Calculated properties

In3AsS3 (space group Cm) / r²SCAN+rVV10 / density 4.47 g/cm³ / energy above competing phases 73 meV/atom / cohesive energy 3.47 eV/atom
SiN (space group P63/mmc) / HSE06+D3 / volume 11 Å³/atom
KNbMo2Si6N12 (space group P63/mcm) / DFT-r2SCAN / lattice thermal conductivity along a at 300 K by the Boltzmann equation in r2SCAN 79.26 W/(m K) / lattice thermal conductivity along b at 300 K by the Boltzmann equation in r2SCAN 79.26 W/(m K) / lattice thermal conductivity along c at 300 K by the Boltzmann equation in r2SCAN 0.95 W/(m K) / free path beyond which half of the heat is carried at 300 K by the Boltzmann equation in r2SCAN 82.4 nm / mean lattice thermal conductivity with one isotope of each element at 300 K by the Boltzmann equation in r2SCAN 61.18 W/(m K) / share of the heat-carrying phonons' scattering that is by four-phonon collisions at 300 K by the Boltzmann equation in r2SCAN 4.8 %
CoNi3P8 (space group R-3) / DFT-r2SCAN / net magnetic moment 0.0 μB/atom
Zr2FeNiSb2 (space group I-42d) / DFT-r2SCAN / energy above competing phases -36 meV/atom
silicon monosulfide (SiS) (space group Pmma) / DFT-r2SCAN / volume 25 Å³/atom
B1 aluminum nitride / DFT-r2SCAN / net magnetic moment 0.0 μB/atom
HfWRe2N6(131) (space group Amm2) / DFT-r2SCAN / surface energy 2.5 J/m2
Na4Ba5Pb2Sb4 (space group P-3m1) / optB86b-vdW / net magnetic moment 0.0 μB/atom
ScMnCo4Al2(112) (space group P4/mmm) / DFT-PBEsol / work function 4.4 eV
HfTiO4 (space group Pbcn) / DFT-r2SCAN / net magnetic moment 0.0 μB/atom
cerium oxyselenide (Ce2O2Se) (space group Pnnm) / DFT-r2SCAN (remark: without scattering by spins) / lattice thermal conductivity along a at 300 K by the Boltzmann equation in r2SCAN 6.99 W/(m K) / lattice thermal conductivity along b at 300 K by the Boltzmann equation in r2SCAN 1.86 W/(m K) / lattice thermal conductivity along c at 300 K by the Boltzmann equation in r2SCAN 6.34 W/(m K) / mean lattice thermal conductivity with one isotope of each element at 300 K by the Boltzmann equation in r2SCAN 5.12 W/(m K) / lattice thermal conductivity in its best direction at 300 K by the Boltzmann equation in r2SCAN 6.99 W/(m K)
ZnGa2GeN4(100) (space group Pmc21) / DFT-r2SCAN / surface energy 1.9 J/m2
Ti2Ni-type Hf2Ni(100), spin-unpolarized / DFT-r2SCAN / surface energy 2.1 J/m2
Ba7SrBi4Al4O24 (space group P-43m) / DFT-r2SCAN / bulk modulus 147 GPa
WO3 (space group P6) / DFT-r2SCAN / shear modulus 48 GPa / Young's modulus 129 GPa
Ti9Ge2N8 (space group P-3m1) / DFT-r2SCAN / ratio of the second-greatest to the greatest of the three principal plasma energies 1 / share of sunlight that a flat surface absorbs 33 % / transmittance of daylight through a film 10 nm thick 37 % / plasmonic quality −ε1/ε2 at 800 nm 1.05 / reflectance at 800 nm 72 % / contrast of the reflectance between polarisations at 800 nm 5 points
SrC6F (space group P63/mmc) / DFT-r2SCAN / resistivity at 300 K of a square wire 8 nm wide in r2SCAN 14.0 μΩ cm
Zr8B12SeS (space group P-6m2) / phonons alone in r²SCAN, at 300 K / mean free path of electrons at 300 K in r2SCAN 30.6 nm
GaSiSe (space group P-3m1) / r²SCAN+D4 / net magnetic moment 0.0 μB/atom
GaSn2Br5(001) (space group I4/mcm) / r²SCAN+rVV10 / surface energy 0.2 J/m2
Ga2S (space group P-3m1) / HSE06+D3 / calculated band gap 0.0 eV
TmYO2Cl2 (space group P3m1) / DFT-HSE06 (remark: 4f levels left out) / calculated least direct gap 6.29 eV
LiTi6N7 (space group R-3) / DFT-r2SCAN / volume 9 Å³/atom
Al2Ti2SnSi2O13 (space group P312) / DD-RSH-CAM with spin-orbit coupling / calculated band gap 6.7 eV
GaP3N6 (space group Fdd2) / DFT-r2SCAN / lattice thermal conductivity in its best direction at 300 K by the Boltzmann equation in r2SCAN 28.13 W/(m K)
In6Ga2SeS7 (space group R3m) / r²SCAN+rVV10 / density 4.58 g/cm³ / energy above competing phases 30 meV/atom / cohesive energy 3.57 eV/atom
Sc2(CH2O2N)(OCN)(OH)3F (space group P1) / DFT-HSE06 / volume 11 Å³/atom
Ca9Sn3Si4O16I8 (space group P1) / r²SCAN+rVV10 / formation energy -2.6 eV/atom
Mg6GeAsN2 (space group Fm-3m) / DFT-r2SCAN / ratio of the second-greatest to the greatest of the three principal plasma energies 1 / share of sunlight that a flat surface absorbs 68 % / transmittance of daylight through a film 200 nm thick 12 % / plasmonic quality −ε1/ε2 at 555 nm 0.00 / reflectance at 555 nm 23 % / contrast of the reflectance between polarisations at 555 nm 0 points
CsAu2Cd2 (space group I4/mmm) / r²SCAN+rVV10 / density 9.24 g/cm³ / energy above competing phases 43 meV/atom / cohesive energy 2.40 eV/atom / states at Fermi level 0.32 per eV per atom
ZnAlSbSe (space group Pmn21), donors: 5, acceptors: 5, bias: 0.3 / HSE06 with spin-orbit coupling / calculated excess of its least direct gap over that gap 0.00 eV / density-of-states mass of the n side's electrons 0.17 mₑ